Task: estimate the r²SCAN result for Ca₂CmTaO₆ (Pc).
Answer: distance between the nearest tantalum and oxygen atoms 1.97 Å, distance between the nearest calcium and oxygen atoms 2.26 Å and Cm–O nearest-neighbor distance 2.30 Å

Task: estimate the r²SCAN result for Mg9Pd11Ga4 (Cmmm).
Answer: Pd 4d PDOS at EF (states/eV/Pd atom) 0.16, Ga 4s PDOS at EF (states/eV/Ga atom) 0.067 and Ga 4p PDOS at EF (states/eV/Ga atom) 0.35

Task: estimate the r²SCAN result for WC-type hafnium monosulfide.
Answer: average QTAIM atomic volume of Hf 14.9 Å3 and average QTAIM atomic volume of S 19.4 Å3

Task: estimate the r²SCAN result for Cu2Au8Al3 (Cmmm).
Answer: average QTAIM atomic volume of Cu 11.4 Å3, average QTAIM atomic volume of Au 22.7 Å3 and average QTAIM atomic volume of Al 6.0 Å3